Simulation summary

hexagonal close-packed palladium, shear strain of +6.75% between the [11̄00] and [0001] directions / DFT-r2SCAN / lowest optical phonon frequency at Γ (imaginary shown as negative) 50.53 1/cm
β-germanium nitride, -2.4% equibiaxial strain in (0001) / DFT-PBEsol / lowest optical phonon frequency at Γ (imaginary shown as negative) 98.32 1/cm / ε_∞ (isotropic average) 5.093
Sc₅InN₆ (P3̄m1, #164) / PET-OMAD-S (machine-learned potential) / lowest optical phonon frequency at Γ (imaginary shown as negative) 90.17 1/cm
ordered Si₀.₅Ge₀.₅ (Pmma, #51) / GFN1-xTB (tight binding) / lowest optical phonon frequency at Γ (imaginary shown as negative) 82.79 1/cm
SnCdZn₂O₄ (Amm2, #38) / PET-OMat-S (machine-learned potential) / lowest optical phonon frequency at Γ (imaginary shown as negative) -37.08 1/cm
Ga₃P₂As (P3m1, #156), under uniaxial strain of +0.75% in the [0001] direction / DFT (LDA) / lowest optical phonon frequency at Γ (imaginary shown as negative) 63.21 1/cm
RuMoN₂ (P6̄m2, #187) / PET-OMat-S (machine-learned potential) / lowest optical phonon frequency at Γ (imaginary shown as negative) -207.5 1/cm
AuAgTe4 (P2/c), +0.75% uniaxial strain along [010] / DFT-PBEsol / lowest optical phonon frequency at Γ (imaginary shown as negative) 47.21 1/cm
ordered AlAs₀.₅Sb₀.₅ (R3m, #160) / PET-OMAD-S (machine-learned potential) / lowest optical phonon frequency at Γ (imaginary shown as negative) 58.94 1/cm
CsCl-type TiZn, -0.8% equibiaxial strain in (001) / DFT-PBEsol / lowest optical phonon frequency at Γ (imaginary shown as negative) 236.5 1/cm
BaCoPtAs₂ (I4̄m2, #119) / MACE-MPA-0 (machine-learned potential) (remark: not the ground state) / lowest optical phonon frequency at Γ (imaginary shown as negative) 53.91 1/cm
sodium lanthanum oxide (R3̄m, #166) / DFT (LDA) / lowest optical phonon frequency at Γ (imaginary shown as negative) 108.4 1/cm / ε_∞ (isotropic average) 3.893 / n_avg (long-wavelength limit, mean over directions) 1.973 / signed birefringence (n_ε − n_ω) -0.258